First-principles data

Task: estimate the GGA-PBE result for AlFeS7Tb3 (space group P6_3).
Answer: volume 20.6 Å³/atom

Q: What does GGA-PBE give for Al2MoN4W (space group P3m1) (-1.5% uniaxial deformation along [0001])?
A: The calculated band gap is 0.00 eV.